Calculated properties

[rVV10] Ga1 S2 (P1̄), Cd incorporated on the Ga sublattice (Cd_Ga), 1 in 12: cell spin magnetic moment = 1 μ_B, maximum local spin moment = 0.190 μ_B
[PBEsol] Fe1 Ta2 V1 (P4/mmm), Co incorporated on the Fe sublattice (Co_Fe), 1 in 8 (remark: doubtful): cell spin magnetic moment = 1.725 μ_B
[HISS] Cl6 Li2 Rb1 Y1(112̄0) surface (R3̄), 13.0 Å film: computed electronic band gap = 6.7 eV
[r²SCAN+D3(BJ)+SOC] Ca4RhAu3 (R-3m), (10-10) surface, 7.2 Å film: work function Φ = 2.9 eV
[rVV10] Nb1 Si4 Ti1(001) surface (C2/m), 14.3 Å film (remark: doubtful: it includes the strain energy of another functional's geometry): γ_surf = 1.6 J/m2
[PBEsol] Co2 Ir1 Ni1 (P4/mmm), Al incorporated on the Co sublattice (Al_Co), 1 in 16: electronic DOS in a window of about ±0.4 eV centered on the Fermi energy = 1.290 states/eV per atom, spin polarization near the Fermi level = -18.84 %, cell spin magnetic moment = 31.7 μ_B, maximum local spin moment = 1.659 μ_B
[HSE06] Cl6 Na2 Pb1 Sr1 (R3), neutral Na vacancy (V_Na) (site 1 of 2), 40-atom cell: computed width of the largest electronic gap close to EF = 5.109 eV, computed HOMO-LUMO gap = 0.000 eV, cell spin magnetic moment = 1 μ_B, maximum local spin moment = 0.057 μ_B
[r2SCAN] FeIn2Se4 (I-4), Cu substituting for Fe, 1 in 5: substitution energy = 0.2 eV
[r²SCAN+SOC] Sb5 Sr8 Te1 (I4̄), Ge incorporated on the Sb sublattice (Ge_Sb) (site 1 of 2), 1 in 10: electronic DOS in a window of about ±0.4 eV centered on the Fermi energy = 0.487 states/eV per atom
[HSE06] Au1 Cs1 H3 N1 (C2/c), Hg incorporated on the Au sublattice (Hg_Au), 1 in 8: computed HOMO-LUMO gap = 0.000 eV
[SevenNet-l3i5 (machine-learned potential)] Mn4As6S3 (R3m), P substituting for As (site 2 of 4), 1 in 12: substitution energy = -0.1 eV
[r2SCAN] Au1 Ba1 Ge1 (P6₃/mmc), neutral Ge vacancy (V_Ge), 24-atom cell: average outward movement of the atoms coordinating the defect site = 0.224 angstrom, maximum host-atom displacement = 0.224 angstrom
[mBEEF] ordered In₀.₈₇₅Al₀.₁₂₅P (Fmm2), neutral In vacancy (V_In) (site 3 of 3), 32-atom cell, from the pure elements (remark: doubtful: it includes the strain energy of another functional's geometry): defect formation enthalpy ΔHf = 4.9 eV
[r²SCAN+rVV10] Fe1 N2 Sr1(001) surface (P2₁/c), 12.3 Å film: work function Φ = 2.5 eV
[HSE06] Br2 Hg1 O2 Sr2 (C2/m), Zn incorporated on the Hg sublattice (Zn_Hg), 1 in 4: computed width of the largest electronic gap close to EF = 4.628 eV, computed HOMO-LUMO gap = 4.628 eV
[r2SCAN] Cu1 In2 S2 Se2 (C2), neutral Se vacancy (V_Se), 35-atom cell: electronic DOS in a window of about ±0.4 eV centered on the Fermi energy = 0.563 states/eV per atom
[r²SCAN+D3(BJ)] Ba2ZnBi2 (Ibam): formation enthalpy = -0.9 eV/atom
[HSE06] Be1 Hg4 Te5 (I4̄): formation enthalpy = -0.3 eV/atom
[optB88-vdW] Ga4 Ni3 Sr3 (R3m), neutral O interstitial (Oᵢ), 30-atom cell, from the pure elements (remark: doubtful: it includes the strain energy of another functional's geometry): defect formation enthalpy ΔHf = -3.9 eV
[HSE06] Bi1 O6 Ru2(112̄0) surface (P3̄1m), 5.2 Å film: work function Φ = 5.8 eV
[HISS] F4 Li1 Mn1(001) surface (P2₁/c), 13.1 Å film: maximum local spin moment = 3.465 μ_B
[rev-vdW-DF2] P1 Ru1 Se1(010) surface (P2₁/c), 11.8 Å film: electron affinity (EA) = 4.9 eV
[r2SCAN] S4 Se2 Sn3, neutral Se vacancy (V_Se) in a sheet, 27-atom cell: electron affinity (EA) = 5.0 eV
[PBEsol] CaPb3Ge2O8 (C2): mass per unit volume = 7.353 g/cm^3, average nearest-neighbor distance = 1.947 angstrom, unit-cell parameter a = 6.875 angstrom, unit-cell parameter b = 9.751 angstrom, unit-cell edge length c = 6.895 angstrom, lattice parameter β (conventional cell) = 114.0 degrees
[MACE-MPA-0 (machine-learned potential)] Cu3 O2 Se2 Sr2 (I4/mmm), neutral Se vacancy (V_Se), 36-atom cell, from the pure elements: defect formation enthalpy ΔHf = 2.6 eV
[PET-OMAD-S (machine-learned potential)] Cd1 I1 Sb1 Se2 (C2/m): volume = 28 Å³ per atom
[HSE06] Mo1 Pt2(110) surface (Immm), 13.5 Å film: computed electronic band gap = 0.0 eV
[HSE12] Rh4 Sn3 Sr2 Zn1 (C222): electronic DOS in a window of about ±0.4 eV centered on the Fermi energy = 0.326 states/eV per atom
[HISS] In1 Sb1 Te2 (P2₁/m), free-standing 2D crystal, 2 layers: computed electronic band gap = 0.0 eV
[PBEsol] Fe3 Mn1 Ni3 Pt1(110) surface (P4mm), 3.7 Å film: work function Φ = 4.8 eV
[r²SCAN+SOC] Pt1 Si1 Y2(010) surface (Amm2), 5.9 Å film: work function Φ = 3.6 eV
[PET-OMat-S (machine-learned potential)] Au1 Pd12 Sn3 (P4/mmm), Pt incorporated on the Pd sublattice (Pt_Pd) (site 2 of 5), 1 in 24: substitution energy = 0.1 eV